DFT results

compound  symmetry  system  functional  cleaving energy [J/m2]
diindium pentatelluride (In₂Te₅)  C2/m, No. 12  free-standing 2D crystal, 3 layers  PET-OMAD-S+D3(BJ) (machine-learned potential)  0.7
GaSe2  P-1  sheet, 4 layers  PET-MAD-S 1.6+D3(BJ) (machine-learned potential)  0.3
RhSbSe₄  C2/m, No. 12  free-standing 2D crystal, 2 layers  rVV10  0.5
Cl₆Cu₂Mo  R3, No. 146  free-standing 2D crystal, 1 layer  r2SCAN+D3(BJ)  0.3
Te₂Ti₃  I4/mmm, No. 139  free-standing 2D crystal, 1 layer  vdW-DF2  0.3
Se₂SnZn  P6₃mc, No. 186  free-standing 2D crystal, 1 layer  rVV10  0.3
NbSeTi  P4/nmm, No. 129  free-standing 2D crystal, 2 layers  DFT (LDA)  0.4
MoS₃SeTa  Pmc2₁, No. 26  free-standing 2D crystal, 1 layer  rVV10  0.5